Calculated properties

* MgNiSb (Pnma): r2SCAN average interband contribution to Im(ε) in the 800–2500 nm range 17
* RbCoSeCl<sub>6</sub> (P1): HSE06 max abs(m) in Co atomic spheres 2.59 Bohr magnetons, max abs(m) in Se atomic spheres 0.33 Bohr magnetons, max abs(m) in Cl atomic spheres 0.12 Bohr magnetons
* Ag2Au2Ga (Cmcm): r2SCAN N(E<sub>F</sub>) with SOC 0.32 per eV per atom
* PdCrTaO<sub>6</sub> (P4<sub>2</sub>nm): r2SCAN+U shear modulus 101 GPa, Young's modulus 266 GPa, Poisson's ratio 0.31, calculated density 7.44 g/cm^3, B 232 GPa, A<sub>U</sub> 2.4
* Zn<sub>2</sub>Te<sub>3</sub>O<sub>8</sub> (C2/c): r2SCAN number of electrons in occupied 3d states per Zn atom 9.9, centre of gravity of the occupied Zn 3d states with respect to the top of the valence band -4.12 eV, number of electrons in occupied 5s states per Te atom 1.4, centre of gravity of the occupied Te 5s states with respect to the top of the valence band -8.18 eV, number of electrons in occupied 5p states per Te atom 1.9, centre of gravity of the occupied Te 5p states with respect to the top of the valence band -4.09 eV
* C<sub>14</sub>H<sub>12</sub>Cl<sub>2</sub>N<sub>2</sub>O<sub>2</sub>Os (C2/c): HSE06 computed minimum direct band gap 3.22 eV, computed band gap including spin-orbit coupling 3.08 eV, computed SOC-corrected minimum direct gap 3.09 eV
* MgMnTeO<sub>6</sub> (P-31c): r2SCAN+U density of states effective mass for electrons 4.9 mₑ, effective conduction band density of states (300 K) 2.7e+20 per cm³, energy separation to the next conduction band of the same spin 0.00 eV, hole eff. mass 3.7 mₑ, m<sub>dh</sub>* 4.6 mₑ, valence-band effective DOS at 300 K 2.5e+20 per cm³
* AcBiCr<sub>2</sub>O<sub>6</sub> (R3): r2SCAN+U atomic volume 12 Å³ per atom
* Ti<sub>2</sub>Ta<sub>4</sub>Si<sub>3</sub>C<sub>3</sub> (C2/c): r2SCAN electronic DOS at the Fermi energy 0.45 per eV per atom
* LaMg<sub>2</sub>Si<sub>2</sub> (P4/mmm): r2SCAN smallest silicon–silicon separation d<sub>min</sub> 2.31 Å, first-neighbor distance r(Mg–Si) 2.78 Å, first-neighbor distance r(La–Si) 3.27 Å
* Y<sub>4</sub>As<sub>3</sub> (R-3m): r2SCAN+rVV10 ⟨V<sub>Bader</sub>⟩(Y) 21.4 Å^3, ⟨V<sub>Bader</sub>⟩(As) 33.7 Å^3
* ZrFe<sub>4</sub>Sn (F-43m): r2SCAN Zr spin moment magnitude (with SOC) 0.65 Bohr magnetons, Fe spin moment magnitude (with SOC) 2.78 Bohr magnetons, total spin magnetization with SOC 9.71 μB per formula unit